cubic CaHfO$_3$ by PBE (remark: doubtful) → directional harmonic mean hole mass ⟨1/m$_h$*⟩⁻¹ 1.276 m_e